Calculated properties

Formula & Symmetry & Case & Functional & Result \\
\hline
intermetallic TiRuNiAl & #47 & Ir atom occupying a Ru lattice site (Ir$_\text{Ru}$), 1 out of 8 & OFR2 & near-Fermi-level density of states (DOS, window half-width ≈ 0.4 eV) 0.694 states/eV per atom \\
Ca$_2$MgPAs & #36 & - & PBEsol & low-frequency dielectric constant 16.1 \\
A15 Ti$_3$Ir & #223 & - & BLYP & near-Fermi-level density of states (DOS, window half-width ≈ 0.4 eV) 1.376 states/eV per atom \\
marcasite-type RuN$_2$(001) surface & - & 4.0-Å-thick slab & r2SCAN+SOC & work function 3.67 eV \\